| formula | case | method | remark | result |
|---|---|---|---|---|
| O at an interstitial site in a-InGaZnO4 | charge -2, as an oxide ion, with O bonded to Ga at 1.98 Å, In at 2.09 Å, Zn at 2.09 Å, In at 2.38 Å | r²SCAN | a learned potential made the glass | maximum harmonic wavenumber ν̃_max of the defect atoms, host held fixed 520 1/cm; QTAIM charge of that O atom -1.30 e |
| fluorine incorporated in place of oxygen in an amorphous Ga-Zn-O network (Ga-to-Zn ratio of 5 to 1) | charge +1, as a fluoride ion, with F bonded to Ga at 1.90 Å, Ga at 1.95 Å, Zn at 2.44 Å | r²SCAN | a learned potential made the glass | maximum harmonic wavenumber ν̃_max of the defect atoms, host held fixed 498 1/cm; QTAIM charge of that F atom -0.80 e |
| one added water molecule (whole or as two hydroxyls) in amorphous In-Ga-Zn oxide (In:Ga:Zn = 2:3:1) | charge 0, as two hydroxyls, with O bonded to In at 2.09 Å, In at 2.21 Å, and O bonded to Zn at 1.94 Å, In at 2.14 Å | r²SCAN | a learned potential made the glass | maximum harmonic wavenumber ν̃_max of the defect atoms, host held fixed 3603 1/cm; average Bader charge of those O atoms -1.26 e |
| oxygen interstitial (O_i) in a-In-Ga-Zn-O with In:Ga:Zn = 10:1:1 | charge -2, as an oxide ion, with O bonded to In at 2.13 Å, In at 2.14 Å, In at 2.24 Å, In at 2.45 Å | r²SCAN | a learned potential made the glass | maximum harmonic wavenumber ν̃_max of the defect atoms, host held fixed 478 1/cm; QTAIM charge of that O atom -1.31 e |
| interstitial F in amorphous In-Ga oxide (In:Ga = 1:1) | charge -1, as a fluoride ion, with F bonded to In at 2.16 Å, In at 2.28 Å | r²SCAN | a learned potential made the glass | maximum harmonic wavenumber ν̃_max of the defect atoms, host held fixed 358 1/cm; QTAIM charge of that F atom -0.81 e |
| fluorine incorporated in place of oxygen in an amorphous In-Zn-O network (In-to-Zn ratio of 1 to 3) | charge +1, as a fluoride ion, with F bonded to Zn at 1.99 Å, Zn at 2.14 Å, In at 2.22 Å | r²SCAN | a learned potential made the glass | maximum harmonic wavenumber ν̃_max of the defect atoms, host held fixed 360 1/cm; QTAIM charge of that F atom -0.80 e |
| fluorine incorporated in place of oxygen in an amorphous In-Ga-O network (In-to-Ga ratio of 3 to 1) | charge -1, as a fluoride ion, with two electrons trapped near it, with F bonded to Ga at 2.03 Å, In at 2.16 Å, In at 2.56 Å | r²SCAN | a learned potential made the glass; in a larger cell the conduction band may take its electrons | maximum harmonic wavenumber ν̃_max of the defect atoms, host held fixed 364 1/cm; QTAIM charge of that F atom -0.80 e |
| substitutional Cl at the O site in a-InGaZnO with In:Ga:Zn = 2:1:1 | charge -1, as a chloride ion, with two electrons trapped near it, with Cl bonded to In at 2.51 Å, In at 2.61 Å, In at 3.00 Å | r²SCAN | a learned potential made the glass; in a larger cell the conduction band may take its electrons | maximum harmonic wavenumber ν̃_max of the defect atoms, host held fixed 254 1/cm; QTAIM charge of that Cl atom -0.67 e |
| substitutional N at the O site in a-InGaZnO with In:Ga:Zn = 2:1:2 | charge -1, as a nitride ion, with N bonded to Zn at 1.95 Å, Zn at 1.96 Å, In at 2.07 Å, In at 2.17 Å | r²SCAN | a learned potential made the glass | maximum harmonic wavenumber ν̃_max of the defect atoms, host held fixed 686 1/cm; QTAIM charge of that N atom -1.49 e |
| substitutional F at the O site in a-InGaZnO with In:Ga:Zn = 2:2:1 | charge +1, as a fluoride ion, with F bonded to Ga at 1.88 Å, In at 2.31 Å | r²SCAN | a learned potential made the glass | maximum harmonic wavenumber ν̃_max of the defect atoms, host held fixed 420 1/cm; QTAIM charge of that F atom -0.79 e |
| Cl on O's site in amorphous In-Ga-Zn oxide (In:Ga:Zn = 4:2:3) | charge -1, as a chloride ion, with two electrons trapped near it, with Cl bonded to Zn at 2.56 Å, In at 2.58 Å, Zn at 2.82 Å | r²SCAN | a learned potential made the glass; the ion has left its site, so it's more like an interstitial near a neutral vacancy; in a larger cell the conduction band may take its electrons | maximum harmonic wavenumber ν̃_max of the defect atoms, host held fixed 223 1/cm; QTAIM charge of that Cl atom -0.70 e |
| substitutional F at the O site in a-InGaZnO with In:Ga:Zn = 2:1:3 | charge -1, as a fluoride ion, with two electrons trapped near it, with F bonded to In at 2.20 Å, In at 2.21 Å, Zn at 2.24 Å | r²SCAN | a learned potential made the glass; in a larger cell the conduction band may take its electrons | maximum harmonic wavenumber ν̃_max of the defect atoms, host held fixed 319 1/cm; QTAIM charge of that F atom -0.80 e |
| substitutional F at the O site in a-InGaZnO with In:Ga:Zn = 1:1:2 | charge +1, as a fluoride ion, with F bonded to Ga at 1.87 Å, Zn at 2.07 Å | r²SCAN | a learned potential made the glass | maximum harmonic wavenumber ν̃_max of the defect atoms, host held fixed 469 1/cm; QTAIM charge of that F atom -0.79 e |
| substitutional F at the O site in a-InGaZnO with In:Ga:Zn = 1:1:4 | charge -1, as a fluoride ion, with two electrons trapped near it, with F bonded to Zn at 2.07 Å, Zn at 2.11 Å, Zn at 2.29 Å | r²SCAN | a learned potential made the glass; in a larger cell the conduction band may take its electrons | maximum harmonic wavenumber ν̃_max of the defect atoms, host held fixed 305 1/cm; QTAIM charge of that F atom -0.82 e |
| fluorine incorporated in place of oxygen in an amorphous Ga-Zn-O network (Ga-to-Zn ratio of 1 to 2) | charge +1, as a fluoride ion, with F bonded to Ga at 1.91 Å, Zn at 2.14 Å | r²SCAN | a learned potential made the glass | maximum harmonic wavenumber ν̃_max of the defect atoms, host held fixed 393 1/cm; QTAIM charge of that F atom -0.79 e |
| O interstitial in an amorphous In-Zn mixed oxide (In:Zn = 1:1 by moles of metal) | charge -2, as an oxide ion, with O bonded to In at 2.06 Å, In at 2.08 Å, In at 2.10 Å | r²SCAN | a learned potential made the glass | maximum harmonic wavenumber ν̃_max of the defect atoms, host held fixed 619 1/cm; QTAIM charge of that O atom -1.25 e |